Calculated properties

| crystal | symmetry | case | functional | remark | result |
|---|---|---|---|---|---|
| TiW2HfO8 | P2/m | - | SCAN | doubtful: it includes the strain energy of another functional's geometry | formation enthalpy -2.68 eV/atom |
| AuCa3 | Pnma | (100) facet, 7.8 Å thick film | r²SCAN | doubtful: it includes the strain energy of another functional's geometry | surface energy 0.58 J/m2 |
| Ge3C | R3m | - | PBE | - | cell length a 3.664 Å; c 18.45 Å |
| SiO2 | Pna21 | (010) facet, 14.3 Å thick film | PBE | - | ⟨d_NN⟩ 1.608 Å; film thickness t from the outermost nuclear positions 13.30 Å; minimum distance between any two atoms 1.524 Å |